Calculated properties

Si dangling bond (backed by two Ge and one O) with added O near the interface of HfO2/SiO2 on Si0.75Ge0.25(001) strained to Si, 0.4-Å depth in Si<sub>0.75</sub>Ge<sub>0.25</sub> relative to interface 4, where the lower (001) face of Si<sub>0.75</sub>Ge<sub>0.25</sub> meets SiO<sub>2</sub> | HSE06 (remark: one site in one model; shallow levels aren't counted; a lower structure may be missing; the passivant also bonds to other atoms; includes a wider rearrangement of the stack) | charge state with the lowest formation energy at every Fermi level in the Si<sub>0.75</sub>Ge<sub>0.25</sub> gap -1 e